Calculated properties

MgK2SiTe4 (No. 121)
functional: r²SCAN+rVV10
net magnetic moment: 0.00 μB/atom

beta-AuSe (No. 12)
functional: optB86b-vdW
net magnetic moment: 0.00 μB/atom

B1 NaF
functional: DFT (r2SCAN)
net magnetic moment: 0.00 μB/atom

Sn4As3Se (No. 166)
functional: DFT (r2SCAN)
net magnetic moment: 0.00 μB/atom

ordered CaGe0.5Si1.5 (No. 44)
functional: DFT (r2SCAN)
net magnetic moment: 0.00 μB/atom

Cu5Rb3O4 (No. 14)
functional: r²SCAN+U
net magnetic moment: 0.00 μB/atom

FeTe (No. 119)
functional: r²SCAN+rVV10
remark: the magnetic order is undecided
net magnetic moment: 0.00 μB/atom

ordered In0.5Al0.5F2 (No. 74)
functional: DFT (r2SCAN)
net magnetic moment: 0.00 μB/atom